Simulation summary

## boron nitride (F-43m), H_N, charge +1, 1 unpaired electron, no free-carrier scattering, 1e20 defects/cm³
PBEsol (partly with r2SCAN force constants) + T-matrix and Boltzmann transport results
remark: the same calculation in r2SCAN missed its lab check on dopants that give free carriers; the defect's scattering is probably a little low; leaves out scattering by the defect's spin or reorientation; from a small supercell, whose images affect the defect strongly
mode-averaged phonon-defect scattering rate at 3 THz with only the interatomic force constants (IFCs) perturbed: 1.3 ns⁻¹
mode-averaged phonon-defect scattering rate at 4 THz with only the interatomic force constants (IFCs) perturbed: 7.4 ns⁻¹
mode-averaged phonon-defect scattering rate at 6 THz with only the interatomic force constants (IFCs) perturbed: 410 ns⁻¹
mode-averaged phonon-defect scattering rate at 8 THz with only the interatomic force constants (IFCs) perturbed: 35 ns⁻¹
mode-averaged phonon-defect scattering rate at 12 THz with only the interatomic force constants (IFCs) perturbed: 200 ns⁻¹
mode-averaged phonon-defect scattering rate at 16 THz with only the interatomic force constants (IFCs) perturbed: 160 ns⁻¹